r²SCAN run on (111)-oriented tetragonal Ta₄SiB surface [P4/mcc, No. 124] finished: surface energy σ = 3.25 J/m2
r²SCAN run on orthorhombic strontium copper germanide Sr₃Cu₂Ge₃ [Cmcm, No. 63] finished: density ρ = 5.14 g/cm³, decomposition energy (negative if stable) = 36 meV per atom, cohesive energy = 3.60 eV per atom, N(EF) = 0.55 per eV per atom